Ti substituting for Cu at the coincidence interface of Al-terminated θ-CuAl2(001) with Ti(0001), on the Cu site 2.3 Å from the interface, 1 solute atom per 1.08 nm², 3:15 surface cell match, 15° rotation, Ti strained by 0.1% and -3.6% by r2SCAN meta-GGA (remark: not checked against measurements; an idealized interface, with no sites tried inside the Ti; the partner has distorted; the host has moments that may be an artifact; the interface was relaxed in a higher electronic state) => impurity segregation energy with respect to a substitutional lattice site in bulk CuAl2 (negative if bound) -0.71 eV
Zr substituting for Al at the (211) twin boundary in θ-CuAl2, substituting for Al 1.5 Å from the boundary plane, one solute atom per 0.74 nm² by r2SCAN meta-GGA (remark: not checked against measurements) => impurity segregation energy with respect to a substitutional lattice site in bulk CuAl2 (negative if bound) -0.13 eV
Cl substituting for Al at the coincidence θ-CuAl2–TaN interface (Al-terminated CuAl2(001), Ta-terminated WC-type TaN(0001)), solute coverage 1 atom per 1.08 nm², 3:15 coincidence cell, 15° rotation, TaN strained 0.1% and -3.7% by RPBE (remark: not checked against measurements; an idealized interface, with no sites tried inside the TaN; the solute relaxes over 1 Å off that site) => ΔE_seg for the lowest-energy segregation site, bulk CuAl2 substitutional reference (negative = attractive) -1.46 eV
Mo_Cu at the Al-terminated θ-CuAl2(001)/O-terminated α-quartz SiO2(0001) coincidence interface, solute coverage 1 atom per 1.08 nm², 3:5 coincidence cell, 15° rotation, SiO2 strained 3.5% and -0.4% by RPBE (remark: not checked against measurements; an idealized interface, with no sites tried inside the SiO2; the partner has distorted) => ΔE_seg for the lowest-energy segregation site, bulk CuAl2 substitutional reference (negative = attractive) -1.01 eV